crystal, space group, system, theory, result
V3Sb2S6, P63/mcm, -, r2SCAN, elastic stiffness constant C11 113 GPa; elastic stiffness constant C12 20.2 GPa; elastic stiffness constant C13 15.5 GPa; elastic stiffness constant C33 166 GPa; elastic stiffness constant C44 10.8 GPa
CaGa3La2Rh4, P-4m2, -, r2SCAN, reflectance (λ = 450 nm) 54 %; reflectance (λ = 550 nm) 55 %; reflectance (λ = 633 nm) 50 %; reflectance (λ = 650 nm) 49 %
C18H28CoF6O6, P-1, -, r2SCAN+rVV10, cell volume per atom 8.8 Å³ per atom
Ta4Ru5Sn, P4/mmm, 119Sn Mössbauer spectrum, r2SCAN, isomer shift at Sn nuclei (CaSnO3 or SnO2 standard) 1.31 mm/s; Sn Mössbauer ΔE_Q 0.56 mm/s; principal EFG component V_zz at the Sn site -6.75 ×10²¹ V/m²; electric field gradient asymmetry η at the tin nucleus 0.00